First-principles data

clean Ru(0001), reaction Hf(OiPr)4 → C12H27HfO4* + H* (by C-H scission; Hf(OiPr)4 = tetraisopropoxohafnium), surface cell area 1.57 nm² by rev-vdW-DF2//r2SCAN+rVV10 (remark: not checked against measurements) -> reaction energy to the adsorbed products, relative to the separated reactants -2.85 eV